LDA gives CrFe2Ni9 (space group P4/mmm) an incompressibility of 253 GPa.
r²SCAN+D3(BJ) predicts that orthorhombic Li₄BaP₂ (space group No. 65) has a density ρ of 2.643 g/cm3, an average nearest-neighbor distance of 2.500 Å, a lattice parameter a of 4.281 Å, a length of lattice vector b of 15.51 Å, a c-axis length of 4.297 Å and an average distance from the Ba site to its 16 nearest neighbors of 3.620 Å.
rVV10 gives WPtS3Se (space group P3m1) an elastic modulus C33 of 43.30 GPa, an elastic modulus C44 of 18.23 GPa and a Poisson's ratio (Voigt–Reuss–Hill average) of 0.247.
SevenNet-l3i5+D3(BJ) (machine-learned potential) gives C8H18N2Se4 (space group C2/m) (remark: doubtful: it relaxed to a cell whose proportions differ from the given one's by over 8%) a mean atomic volume of 11.1 A^3/atom.
rVV10 gives VCrCl4I2 (space group C2/m) (remark: not the ground state) a net magnetic moment μ of 0.62 μB/atom.
r²SCAN predicts that Lu2Si2O7 (space group C2/m) (at 1.5 GPa) has an average electron effective mass of 0.48 m₀.
PBEsol gives trigonal ordered Hf₀.₅Ti₁.₅Sn (space group No. 164) (P3̄m1-type order, 43% pairs of dissimilar atoms) a near-Fermi-level density of states (DOS, window half-width ≈ 0.4 eV) of 0.889 states/eV per atom and an energy difference ΔE with respect to the P6̄m2 ordered configuration of -6.065 meV atom⁻¹.
MS0 predicts that rhombohedral TiCr₂MnSe₆ (space group No. 146) has a maximum spin magnetic moment on a single atom of 4.241 μB.
rev-vdW-DF2 predicts that monoclinic PbS₂O₈ (space group No. 12) has a strong-absorption onset (α = 10 μm⁻¹) of 1.442 eV, an optical reflectivity at a wavelength of 589 nm of 33.73 %, a n at 589 nm of 0.792, an extinction coefficient k at 589 nm of 1.253, a n at 193 nm of 1.548 and an extinction coefficient k at 193 nm of 0.328.
MS-PBEl predicts that In3Ga4BN8 (space group P3m1) has a theoretical bandgap energy of 0.41 eV.
PET-MAD-S 1.6 (machine-learned potential) gives orthorhombic Ga₆AsBi₅ (space group No. 21) a min. optical phonon freq. at Γ (imag. as negative) of 45.87 cm^-1.
PET-OMAD-S (machine-learned potential) predicts that Li2Al2SeS3 (space group P1) (P1 order with 58% unlike pairs) has a Voigt–Reuss–Hill shear modulus of 19.97 GPa, an isotropic Young's modulus in the Voigt–Reuss–Hill (VRH) scheme of 52.22 GPa, a highest Γ-point phonon frequency of the simulation cell of 515.4 cm^-1, an energy difference ΔE with respect to the C2 ordered configuration of 71.83 meV atom⁻¹, a Poisson's ratio (Voigt–Reuss–Hill average) of 0.307 and a speed of sound (longitudinal, polycrystalline) of 5.353 km/s.
r²SCAN predicts that tetragonal CdBa₂Se₂F₂ (space group No. 115) has a theoretical lowest direct bandgap of 2.385 eV.
BEEF-vdW predicts that SmCo2P2 (space group I4/mmm) (+0.8% uniaxial strain along [001]) has a near-Fermi-level density of states (DOS, window half-width ≈ 0.2 eV) of 1.658 states/eV per atom, a spin polarization near EF of 71.71 %, a maximum spin magnetic moment on a single atom of 5.416 μB, a strain energy of 0.098 meV atom⁻¹ and a uniaxial stress (+ tensile, − compressive) of 0.349 GPa.
HSE06 gives monoclinic RhMn₂Se₄ (space group No. 12) (UUD spin structure) a net magnetic moment μ of 0.40 μB/atom.
r²SCAN gives rhombohedral Pt₅Co₂Ge₃Si₅ (space group No. 160) a density ρ of 10.01 g/cm3, an average nearest-neighbor distance of 2.387 Å, a lattice parameter a of 3.646 Å, a c-axis length of 62.76 Å and an average distance from the Ge site to its 8 nearest neighbors of 2.753 Å.
HSE06 gives triclinic InLi₇ (space group No. 2) (remark: without LO-TO splitting) a highest Γ-point phonon frequency of 348 cm^-1.
r²SCAN+rVV10 predicts that C14H6Mn2O6 (space group P-1) (remark: doubtful) has a directionally averaged hole effective mass (harmonic mean) of 8.559 m₀.
HSE06+D3 gives C8H2Cl4O4 (space group C2/m) (at 4.5 GPa) a theoretical lowest direct bandgap of 4.302 eV.
N12 gives monoclinic Bi₃As₅Te₆ (space group No. 6) (-2% biaxial strain parallel to (001)) a mean atomic volume of 28.9 A^3/atom.
PBEsol gives AgHg2InSe4 (space group Ama2) an E_f of -0.28 eV per atom.
r²SCAN gives Sc2GaSb (space group Cmcm) a mean atomic volume of 22.8 A^3/atom.
PET-OMat-S (machine-learned potential) predicts that Ni4AgSe8 (space group F-43m) has an E_f of -0.23 eV per atom.
rVV10 predicts that triclinic AgSb₂F₁₂ (space group No. 2) (-1.6% biaxial strain parallel to (001)) has a strain energy of 0.869 meV atom⁻¹ and a half-trace of the in-plane stress tensor (compression negative) of -0.560 GPa.
PBEsol gives monoclinic Ni₂PdNbSi₄ (space group No. 6) a theoretical bandgap energy of 0.00 eV.
PBEsol predicts that tetragonal Ir₈Mo (space group No. 139) has a near-Fermi-level density of states (DOS, window half-width ≈ 0.2 eV) of 0.781 states/eV per atom, a Voigt–Reuss–Hill shear modulus of 237.4 GPa, an isotropic Young's modulus in the Voigt–Reuss–Hill (VRH) scheme of 588.5 GPa, an elastic modulus C11 of 716.2 GPa, an elastic modulus C12 of 152.4 GPa and an elastic modulus C13 of 257.5 GPa.
r²SCAN predicts that wolframite NbInO₄ has a theoretical bandgap energy of 3.75 eV.
HSE06 predicts that trigonal In₂Sb₇ (space group No. 162) has a theoretical bandgap energy of 0.00 eV.
r²SCAN gives hexagonal In₃Pd₂Hf₃ (space group No. 189) a lattice parameter a of 7.457 Å, a c-axis length of 3.323 Å, a density ρ of 11.34 g/cm3 and an average nearest-neighbor distance of 2.844 Å.
PBEsol gives trigonal HgCuLuAs₂ (space group No. 156) (remark: without LO-TO splitting) a highest Γ-point phonon frequency of 214 cm^-1.
PBEsol gives orthorhombic UH₂O₄ (space group No. 64) (+1% biaxial strain parallel to (100)) a directionally averaged hole effective mass (harmonic mean) of 1.797 m₀, a strain energy of 0.764 meV atom⁻¹ and a half-trace of the in-plane stress tensor (compression negative) of 1.144 GPa.
PBEsol+DMFT predicts that FeIr3Ga4 (space group Im-3m) has a theoretical bandgap energy of 0.00 eV.